Simulation summary

Mg4Ge2SnSiN8 [C2] by SCAN (remark: doubtful: it includes the strain energy of another functional's geometry) -> excess enthalpy over a mechanical mixture of I-4 Mg2GeSiN4 and I-4 Mg2GeSnN4 26.69 meV/atom